First-principles data

| Crystal | Symmetry | Functional | net spin moment [μB per atom] |
|---|---|---|---|
| CoFe2Sn | F-43m, cubic | r2SCAN | 1.6 |
| O16Rh3Sr8Ta | I-4, tetragonal | r2SCAN | 0.1 |
| inverse spinel cobalt orthotitanate | Imma, orthorhombic | r²SCAN+U | 0.0 |
| CoNi2Pt9 | P4/mmm, tetragonal | r2SCAN | 0.5 |
| MnP2W | P6_3/mmc, hexagonal | r2SCAN | 0.0 |
| K2PuAs2O6 | C2/m | r2SCAN | 0.4 |
| CrMn3P4 | Pm, monoclinic | r2SCAN | 0.0 |
| PuCl2F2 | Cmmm | r²SCAN+rVV10 | 0.8 |